Simulation summary

ZrTiO4 in I-4m2, neutral Zr-on-Ti antisite, under -1% of biaxial strain in the (001) plane, 30-atom cell, from the pure elements; DFT-PBE (remark: doubtful: it includes the strain energy of another functional's geometry); ΔE_f -0.80 eV
HfZr3Ti2N6 in Cm, neutral N interstitial, 36-atom cell, from the pure elements; DFT-PBEsol (remark: doubtful); ΔE_f 2.82 eV